Simulation summary

crystal  case  method  remark  lowest non-acoustic phonon frequency at the gamma point (40-atom cell, LO-TO splitting omitted) [1/cm]  max. optical phonon freq. at Γ (40-atom cell, no NAC) [1/cm]
perovskite SrTiO3 with 4 La for Sr and 4 Al for Ti in 8 formula units  one quasi-random cell, stress-free, space group Cc  PBEsol  not checked against measurements  67  806